Computed values

At the r²SCAN level, Mn12Rh4N (P2/m) shows a ⟨V_Bader⟩(Mn) of 12.0 Å³, a ⟨V_Bader⟩(Rh) of 19.4 Å³ and a ⟨V_Bader⟩(N) of 9.6 Å³.
At the r2SCAN+rVV10 level, C32H34N4O10 (P-1) shows a ⟨V_Bader⟩(C) of 8.7 Å³, a ⟨V_Bader⟩(H) of 6.1 Å³, a ⟨V_Bader⟩(O) of 17.4 Å³ and a ⟨V_Bader⟩(N) of 10.9 Å³.
According to r²SCAN, Hf4GaSi (P4/mcc) has a ⟨V_Bader⟩(Hf) of 18.1 Å³, a ⟨V_Bader⟩(Ga) of 20.8 Å³ and a ⟨V_Bader⟩(Si) of 21.0 Å³.
At the r2SCAN+rVV10 level, SbSe6IF6 (P2/c) shows a ⟨V_Bader⟩(Sb) of 8.2 Å³, a ⟨V_Bader⟩(Se) of 27.7 Å³, a ⟨V_Bader⟩(I) of 38.7 Å³ and a ⟨V_Bader⟩(F) of 16.3 Å³.